MACE-MPA-0 (machine-learned potential) gives the Ba₂Pt₆SiAs (112̄0) surface (space group R3̄m) (13.4 Å slab) a surface energy per unit area of 0.90 J m⁻².
r2SCAN meta-GGA gives CaPdIn₅ (space group P4/mmm) a length of lattice vector a of 4.710 angstrom and a unit-cell parameter c of 7.506 angstrom.
r2SCAN+D3(BJ)-ATM gives Ag substituting for Nb in wolframite-type ScNbO4 (space group P2/c) (1 in 4) a substitution energy E_sub of 12.72 eV.
r2SCAN meta-GGA gives Ca₂YLu₃O₈ (space group Cm) a formation energy per atom of -3.67 eV per atom.
r2SCAN meta-GGA gives AlCoNiAg (space group Pmmm) a magnetization M of 0.30 Bohr magnetons per atom.
rev-vdW-DF2 predicts that the SrMgGaGe₂ (100) surface (space group I4̄m2) (6.5 Å slab) (remark: doubtful: it includes the strain energy of another functional's geometry) has a surface energy per unit area of 0.82 J m⁻².
DFT (PBEsol) predicts that the Sc₂Te (100) surface (space group C2/m) (15.0 Å slab) has an E_vac − E_F of 3.61 eV.
r2SCAN+SOC predicts that RbUAuSe3 (space group Cmcm) (remark: doubtful: the run may have ended in a false, metastable or unconverged electronic or spin state) has a density of states within about 0.4 eV of the Fermi energy of 0.342 states/eV per atom and a magnitude of the largest atomic orbital magnetic moment of 1.035 Bohr magnetons.
HSE06 hybrid DFT predicts that a Ga-on-Zn substitution (GaZn) (next to 1 Se and 3 Te) in Zn₂SeTe (space group P3m1) (1 out of 18) has a theoretical max. energy gap near E_F of 1.412 eV and a theoretical electronic gap between occupied and empty levels of 0.000 eV. In the lab, undoped ZnSe0.5Te0.5 (alloy, F-43m) shows a band gap of 2.12 eV.
r2SCAN meta-GGA gives a neutral Te vacancy (next to 1 Hf and 2 Nb) in a sheet of Hf2NbTe6 (27-atom cell) a thickness excluding van der Waals radii of 3.765 angstrom, an average outward displacement of the defect's nearest neighbors of 0.448 angstrom and a maximum change in position of a host atom of 0.537 angstrom.
HSE06 hybrid DFT predicts that the Ti₃Au₄Al (100) surface (space group I4/mmm) (4.4 Å slab) has a density of states within about 0.2 eV of the Fermi energy of 0.388 states/eV per atom, a DOS spin polarization near E_F of -43.20 % and a maximum site-projected spin moment of 1.329 Bohr magnetons.
r2SCAN meta-GGA gives a Cd-on-Zn substitution (CdZn) in Mg₅Ag₂Zn (space group Pbam) (1 out of 4) a density of states within about 0.4 eV of the Fermi energy of 0.278 states/eV per atom.
HISS predicts that the BaAgSF (100) surface (space group P4/nmm) (4.2 Å slab) has a theoretical VBM–CBM gap of 2.57 eV.
r2SCAN meta-GGA gives AlB5N6 (space group C2) a formation energy per atom of -1.19 eV per atom.
r2SCAN meta-GGA predicts that the Ca₃Mg₄Sc (110) surface (space group P4/mmm) (8.0 Å slab) has an E_vac − E_F of 3.27 eV.
r2SCAN meta-GGA gives LaRu₂Si₂N (space group I4/mmm) a formation energy per atom of -1.03 eV per atom.